glassy Zn14.3Ga9.9Si9.9Sn5.6O60.2 by r2SCAN with HSE06's shift (remark: a learned potential made the glass) => refractive index at 633 nm 1.821